First-principles data

Task: estimate the RPBE ΔSCF on r²SCAN+rVV10 geometries result for a surface Ir atom (bonded to 9 Ir, and to C and Ir of the adsorbate; 0.3 Å above the adsorbate-free surface's top heavy atom) beside intact adsorbed (1,3-cyclohexadiene)(methylcyclopentadienyl)iridium on bare Ir(111) (coverage 0.98 per nm²) (remark: its lab check passed, but had no case like this; partly dissociated, with a bond stretched by over 18%).
Answer: BE(Ir 4f7/2) relative to the Fermi edge with single-line experimental calibration 60.47 eV and Ir 4f7/2 binding energy shift relative to the substrate peak -0.33 eV